Calculated properties

When AgC12N2H8Cl [C2] is calculated with r2SCAN+rVV10, the average volume of silver atoms by Bader partitioning is 22.1 Å3, the average volume of carbon atoms by Bader partitioning is 9.9 Å3, the average volume of nitrogen atoms by Bader partitioning is 13.2 Å3, the average volume of hydrogen atoms by Bader partitioning is 6.3 Å3 and the average volume of chlorine atoms by Bader partitioning is 31.6 Å3.

We ran r²SCAN on Sc5Mg4Pd2 [Pbam] and found that its average volume of scandium atoms by Bader partitioning is 15.7 Å3, its average volume of magnesium atoms by Bader partitioning is 20.5 Å3 and its average volume of palladium atoms by Bader partitioning is 37.3 Å3.

When CaFeSiO5 [C2/c] is calculated with r2SCAN+U, the average volume of calcium atoms by Bader partitioning is 11.5 Å3, the average volume of iron atoms by Bader partitioning is 6.8 Å3, the average volume of silicon atoms by Bader partitioning is 2.8 Å3 and the average volume of oxygen atoms by Bader partitioning is 13.5 Å3.

When Zn2GaPN4 [I-4] is calculated with r²SCAN, the average volume of zinc atoms by Bader partitioning is 10.3 Å3, the average volume of gallium atoms by Bader partitioning is 8.9 Å3, the average volume of phosphorus atoms by Bader partitioning is 3.6 Å3 and the average volume of nitrogen atoms by Bader partitioning is 12.9 Å3.

When Fr2Tl3Pb [C2/c] is calculated with r²SCAN, the average volume of francium atoms by Bader partitioning is 50.4 Å3, the average volume of thallium atoms by Bader partitioning is 43.1 Å3 and the average volume of lead atoms by Bader partitioning is 44.7 Å3.

We ran r²SCAN on Y2TaRh4Ge3 [P-4m2] and found that its average volume of yttrium atoms by Bader partitioning is 15.4 Å3, its average volume of tantalum atoms by Bader partitioning is 15.9 Å3, its average volume of rhodium atoms by Bader partitioning is 20.5 Å3 and its average volume of germanium atoms by Bader partitioning is 16.7 Å3.

When Sr2YNi9 [R-3m] is calculated with r²SCAN, the average volume of strontium atoms by Bader partitioning is 16.2 Å3, the average volume of yttrium atoms by Bader partitioning is 14.5 Å3 and the average volume of nickel atoms by Bader partitioning is 14.6 Å3.

When Sc3FeAu2 [P4/mmm] is calculated with r²SCAN, the average volume of scandium atoms by Bader partitioning is 11.2 Å3, the average volume of iron atoms by Bader partitioning is 22.5 Å3 and the average volume of gold atoms by Bader partitioning is 27.2 Å3.

When CrTi5N6 [C2/m] is calculated with r²SCAN, the average volume of chromium atoms by Bader partitioning is 7.8 Å3, the average volume of titanium atoms by Bader partitioning is 7.7 Å3 and the average volume of nitrogen atoms by Bader partitioning is 11.1 Å3.

When Sr4Bi6Se13 [P21/m] is calculated with r2SCAN+rVV10, the average volume of strontium atoms by Bader partitioning is 19.8 Å3, the average volume of bismuth atoms by Bader partitioning is 24.2 Å3 and the average volume of selenium atoms by Bader partitioning is 34.1 Å3.

When Ca12Bi4N3S [Im-3m] is calculated with r2SCAN+rVV10, the average volume of calcium atoms by Bader partitioning is 14.8 Å3, the average volume of bismuth atoms by Bader partitioning is 56.2 Å3, the average volume of nitrogen atoms by Bader partitioning is 20.2 Å3 and the average volume of sulfur atoms by Bader partitioning is 29.0 Å3.

We ran r²SCAN on Co2ZnGa2 [P4/mbm] and found that its average volume of cobalt atoms by Bader partitioning is 12.6 Å3, its average volume of zinc atoms by Bader partitioning is 13.2 Å3 and its average volume of gallium atoms by Bader partitioning is 13.1 Å3.

We ran r²SCAN on Pd2Au13 [P-1] and found that its average volume of palladium atoms by Bader partitioning is 15.5 Å3 and its average volume of gold atoms by Bader partitioning is 17.4 Å3.

When Cs2SiTeS2 [C2/m] is calculated with r2SCAN+rVV10, the average volume of cesium atoms by Bader partitioning is 40.9 Å3, the average volume of silicon atoms by Bader partitioning is 8.6 Å3, the average volume of tellurium atoms by Bader partitioning is 55.7 Å3 and the average volume of sulfur atoms by Bader partitioning is 38.6 Å3.

We ran r2SCAN+U on RbSrPuCl6 [P-31c] and found that its average volume of rubidium atoms by Bader partitioning is 30.0 Å3, its average volume of strontium atoms by Bader partitioning is 19.2 Å3, its average volume of plutonium atoms by Bader partitioning is 20.6 Å3 and its average volume of chlorine atoms by Bader partitioning is 38.1 Å3.

When ScTi3Rh4 [P4/mmm] is calculated with r²SCAN, the average volume of scandium atoms by Bader partitioning is 9.7 Å3, the average volume of titanium atoms by Bader partitioning is 9.7 Å3 and the average volume of rhodium atoms by Bader partitioning is 20.6 Å3.

We ran r2SCAN+rVV10 on C16H32N2O9 [C2] and found that its average volume of carbon atoms by Bader partitioning is 6.7 Å3, its average volume of hydrogen atoms by Bader partitioning is 4.6 Å3, its average volume of oxygen atoms by Bader partitioning is 15.4 Å3 and its average volume of nitrogen atoms by Bader partitioning is 9.9 Å3.

We ran r²SCAN on Sr2Mg6Au3 [P-62m] and found that its average volume of strontium atoms by Bader partitioning is 21.1 Å3, its average volume of magnesium atoms by Bader partitioning is 14.1 Å3 and its average volume of gold atoms by Bader partitioning is 49.8 Å3.

We ran r²SCAN on CaMgAg [P-62m] and found that its average volume of calcium atoms by Bader partitioning is 15.8 Å3, its average volume of magnesium atoms by Bader partitioning is 12.4 Å3 and its average volume of silver atoms by Bader partitioning is 46.3 Å3.

When BiFe(SeO3)3 [P212121] is calculated with r2SCAN+U, the average volume of bismuth atoms by Bader partitioning is 18.8 Å3, the average volume of iron atoms by Bader partitioning is 7.6 Å3, the average volume of selenium atoms by Bader partitioning is 16.5 Å3 and the average volume of oxygen atoms by Bader partitioning is 15.2 Å3.

When C7H11CuI2N2 [C2/m] is calculated with r2SCAN+rVV10, the average volume of nitrogen atoms by Bader partitioning is 14.9 Å3, the average volume of hydrogen atoms by Bader partitioning is 5.6 Å3, the average volume of copper atoms by Bader partitioning is 15.8 Å3, the average volume of carbon atoms by Bader partitioning is 9.6 Å3 and the average volume of iodine atoms by Bader partitioning is 46.0 Å3.

We ran r2SCAN+rVV10 on K2PbPuTe4 [P2/m] and found that its average volume of potassium atoms by Bader partitioning is 22.8 Å3, its average volume of lead atoms by Bader partitioning is 27.5 Å3, its average volume of plutonium atoms by Bader partitioning is 22.6 Å3 and its average volume of tellurium atoms by Bader partitioning is 49.6 Å3.

When C4H6O2N2 [Pc] is calculated with r2SCAN+rVV10, the average volume of carbon atoms by Bader partitioning is 7.4 Å3, the average volume of hydrogen atoms by Bader partitioning is 4.7 Å3, the average volume of oxygen atoms by Bader partitioning is 16.4 Å3 and the average volume of nitrogen atoms by Bader partitioning is 17.2 Å3.

We ran r²SCAN on Cr3MnAs4 [P2/m] and found that its average volume of chromium atoms by Bader partitioning is 11.3 Å3, its average volume of manganese atoms by Bader partitioning is 11.5 Å3 and its average volume of arsenic atoms by Bader partitioning is 23.0 Å3.